DFT results

ZnHgS2 (P3m1) by r2SCAN+D3(BJ) -> computed largest energy gap near the Fermi level 0.875 eV, computed HOMO-LUMO energy gap ΔEHL 0.875 eV
zinc-blende indium antimonide (F-43m), (110) face, film thickness 7.0 Å by LDA -> computed bandgap energy 0.26 eV [measured: bulk InSb (cubic, F-43m): band gap 0.18 eV (300 K)]
GaAlLi2O4 (C222_1) by PBE -> directionally averaged hole effective mass (harmonic mean) 2.774 m_0, E_mix (ref. LiAlO2 and LiGaO2, both P41212) 3.615 meV/atom
AgSe (F-43m), (110) face, film thickness 6.2 Å by PBEsol -> computed bandgap energy 0.00 eV
Mo2S3Te (Cm) by PBE+D3(BJ) -> mean atomic volume 19.0 Å³/atom
SnCs2I4Cl2 (I4/mmm) by PBE -> E_mix (ref. Cs2SnI6 and Cs2SnCl6, both Fm-3m) 15.75 meV/atom
HgGeCl6, sheet by r2SCAN -> electron affinity (EA) 4.87 eV
CSi2 (P-3m1), (10-10) face, film thickness 11.1 Å by PBEsol -> surface energy per unit area 1.29 J m⁻²
rock-salt YS (Fm-3m) by LDA -> electronic DOS in a window of about ±0.4 eV centered on the Fermi energy 0.404 states/eV per atom
PbSbAsO6 (P312), (11-20) face, film thickness 7.8 Å by PBE -> electron affinity (EA) 4.74 eV
Sc2GaInO6 (Cm) by SevenNet-0 (machine-learned potential) -> bulk modulus B0 126 GPa
δ1-molybdenum mononitride, (11-20) face, film thickness 5.7 Å by PBE -> work function Φ 4.32 eV [measured: MoN (phase not stated): work function 5.33 eV (capacitor top electrode material)]